Simulation summary

Ba3Hf2S7 (space group #65) by r2SCAN+rVV10 -> average Bader volume of Ba 27.8 Å³, average Bader volume of Hf 11.7 Å³, average Bader volume of S 28.8 Å³
Na8SiSb4 (space group #227) by r2SCAN+rVV10 -> average Bader volume of Na 11.5 Å³, average Bader volume of Si 20.6 Å³, average Bader volume of Sb 63.3 Å³
NbCo5Al4 (space group #123) by r2SCAN -> average Bader volume of Nb 13.8 Å³, average Bader volume of Co 17.1 Å³, average Bader volume of Al 5.2 Å³
Cs2PaPuS4 (space group #10) by r2SCAN+rVV10 -> average Bader volume of Cs 35.5 Å³, average Bader volume of Pa 20.9 Å³, average Bader volume of Pu 21.8 Å³, average Bader volume of S 30.6 Å³
BiIn2CrO6 (space group #146) by r2SCAN+U -> average Bader volume of Bi 17.4 Å³, average Bader volume of In 12.1 Å³, average Bader volume of Cr 8.3 Å³, average Bader volume of O 13.1 Å³
Sr2MgCrN4 (space group Pmmn) by r2SCAN -> average Bader volume of Sr 17.5 Å³, average Bader volume of Mg 5.8 Å³, average Bader volume of Cr 7.9 Å³, average Bader volume of N 17.8 Å³
Y3Fe2Co7 (space group #166) by r2SCAN -> average Bader volume of Y 14.6 Å³, average Bader volume of Fe 13.5 Å³, average Bader volume of Co 15.4 Å³
VNi3Pt12 (space group #123) by r2SCAN -> average Bader volume of V 8.9 Å³, average Bader volume of Ni 9.9 Å³, average Bader volume of Pt 16.0 Å³
K2SnCl6 (space group #14) by r2SCAN+rVV10 -> average Bader volume of K 21.4 Å³, average Bader volume of Sn 12.3 Å³, average Bader volume of Cl 31.3 Å³
CoRhTe4 (space group #14) by r2SCAN -> average Bader volume of Co 13.1 Å³, average Bader volume of Rh 17.9 Å³, average Bader volume of Te 26.1 Å³
C15H15NO4 (space group #2) by r2SCAN+rVV10 -> average Bader volume of C 9.5 Å³, average Bader volume of H 6.2 Å³, average Bader volume of O 15.2 Å³, average Bader volume of N 14.5 Å³
Ag5Zn3 (space group #65) by r2SCAN -> average Bader volume of Ag 17.5 Å³, average Bader volume of Zn 13.5 Å³
CdSn5Br12 (space group #12) by r2SCAN+rVV10 -> average Bader volume of Cd 17.2 Å³, average Bader volume of Sn 23.6 Å³, average Bader volume of Br 37.8 Å³
K2BaCeO4 (space group #10) by r2SCAN -> average Bader volume of K 20.4 Å³, average Bader volume of Ba 24.3 Å³, average Bader volume of Ce 16.8 Å³, average Bader volume of O 17.2 Å³
Ni4Zn (space group #166) by r2SCAN -> average Bader volume of Ni 11.0 Å³, average Bader volume of Zn 11.0 Å³
Cs4In3PuBr12 (space group #229) by r2SCAN+U -> average Bader volume of Cs 44.2 Å³, average Bader volume of In 22.1 Å³, average Bader volume of Pu 20.9 Å³, average Bader volume of Br 42.6 Å³